DFT results

## orthorhombic LaScO3 (space group Pnma, orthorhombic)
PBEsol results
root-mean-square radius of the electron polaron: 1.8 Å
max. atomic displacement (electron polaron): 0.160 Å